Compound, System, Functional, Remark, "Distance from the Mn atom to its nearest neighbour, O (charge +3) [Å]", Displacement of the Mn atom from the lattice site (charge +3) [Å], "Distance from the Mn atom to its nearest neighbour, O (charge +2) [Å]", Displacement of the Mn atom from the lattice site (charge +2) [Å], "Distance from the Mn atom to its nearest neighbour, O (charge 0) [Å]", Displacement of the Mn atom from the lattice site (charge 0) [Å]
rutile titania, Mn on the Ti site (MnTi), DD-RSH-CAM, this charge state isn't settled, 1.84, 0.08, 1.89, 0.01, 1.90, 0.00